Calculations on anti-Ruddlesden-Popper Ca₄Sb₂O with r2SCAN with spin-orbit coupling yield a ΔE_valley (VBM, r2SCAN) of 0.000 meV.
With r2SCAN with spin-orbit coupling, we obtain for ordered ReSe₀.₇₅S₁.₂₅ in P1, triclinic a ΔE_valley (VBM, r2SCAN) of 36 meV.
With r2SCAN with spin-orbit coupling, we obtain for Os₃GaSiP in P2₁2₁2₁, orthorhombic a ΔE_valley (VBM, r2SCAN) of 316 meV.
With r2SCAN with spin-orbit coupling, we obtain for Ag4SeS in Amm2 a ΔE_valley (VBM, r2SCAN) of 0.000 meV.
Calculations on HgSbF₃ in R3m, rhombohedral with r2SCAN with spin-orbit coupling yield a ΔE_valley (VBM, r2SCAN) of 0.000 meV.
With r2SCAN with spin-orbit coupling, we obtain for KBi₃O₄I₂ in Amm2, orthorhombic a ΔE_valley (VBM, r2SCAN) of 5 meV.
Calculations on Pt4SeS3 in P-4m2 with r2SCAN with spin-orbit coupling yield a ΔE_valley (VBM, r2SCAN) of 0.000 meV.
Calculations on Ba₁₁Sb₃Te₅F₂₁ in P3m1, trigonal with r2SCAN with spin-orbit coupling yield a ΔE_valley (VBM, r2SCAN) of 142 meV.
Calculations on LiGe₂As₃ in Cc, monoclinic with r2SCAN with spin-orbit coupling yield a ΔE_valley (VBM, r2SCAN) of 0.000 meV.
With r2SCAN with spin-orbit coupling, we obtain for Ba₃SnS₄ in R3m, rhombohedral a ΔE_valley (VBM, r2SCAN) of 0.000 meV.
Calculations on Ca2MgTe2I2 in R-3m with r2SCAN with spin-orbit coupling yield a ΔE_valley (VBM, r2SCAN) of 0.000 meV.
With r2SCAN with spin-orbit coupling, we obtain for Hf(TeO₃)₂ in P3, trigonal a ΔE_valley (VBM, r2SCAN) of 0.000 meV.
Calculations on W₂O₅Cl₂ in Cmm2, orthorhombic with r2SCAN with spin-orbit coupling yield a ΔE_valley (VBM, r2SCAN) of 4 meV.
With r2SCAN with spin-orbit coupling, we obtain for CsI₃Cl₂ in Amm2, orthorhombic a ΔE_valley (VBM, r2SCAN) of 201 meV.
Calculations on RbBr3 in P21 with r2SCAN with spin-orbit coupling yield a ΔE_valley (VBM, r2SCAN) of 0.000 meV.
Calculations on Cs₂Au₂Hg in Cm, monoclinic with r2SCAN with spin-orbit coupling yield a ΔE_valley (VBM, r2SCAN) of 58 meV.
With r2SCAN with spin-orbit coupling, we obtain for Sr₂Mg₇As₆ in R-3, rhombohedral a ΔE_valley (VBM, r2SCAN) of 0.000 meV.
With r2SCAN with spin-orbit coupling, we obtain for rock salt barium oxide in Fm-3m, cubic a ΔE_valley (VBM, r2SCAN) of 0.000 meV.
Calculations on Cd₆PdO₈ in Fm-3m, cubic with r2SCAN with spin-orbit coupling yield a ΔE_valley (VBM, r2SCAN) of 0.000 meV.